Crystal & Method & Energy to give off solid S [eV per S atom] & Mass that the first step gives off as S [%] \\
\hline
stibnite Sb$_2$S$_3$ & r²SCAN+rVV10 & 0.53 & 28.3 \\